Simulation summary

According to r2SCAN+rVV10, La2C6Sb in R-3m has a volume of 15.9 Å³/atom.
According to an optimally tuned hybrid (PBE-based), RbBiHf2O6 in R3 has a tuned share of exact exchange at short range of 24.3 % and a spread of the Wannier function that it's tuned on of 1.42 Å².
According to r2SCAN+rVV10, rhombohedral KAlSiO$_4$ in R$\bar{3}$m, #166 has a density of 2.56 g/cm³, an energy above competing phases of 17 meV/atom and a cohesive energy of 6.02 eV/atom. In the lab, KAlSiO4 (kaliophyllite) shows a density of 2.61 g/cm³.
According to r2SCAN, rhombohedral LiRhF$_6$ in R$\bar{3}$, #148 (species: RhF5) has an energy to give off solid RhF5 of 0.58 eV per formula unit of RhF₅ and a mass that the first step gives off as RhF5 of 88.4 %.
According to PBE, trigonal Eu$_5$O$_5$Br$_3$ in P3m1, #156 has a formation energy of -2.65 eV/atom.
According to r2SCAN, tetragonal TiFeRu$_4$Al$_2$ in I4$_1$/amd, #141 has a density of 8.69 g/cm³, an energy above competing phases of -26 meV/atom, a cohesive energy of 5.85 eV/atom and a states at Fermi level of 0.36 per eV per atom.
At the r2SCAN+D4 level, tetragonal PCl$_7$ in P$\bar{4}$2$_1$m, #113 shows a volume of 29.8 Å³/atom.
According to PBE, KSrCoH6 in F-43m, cubic has a volume of 12.2 Å³/atom.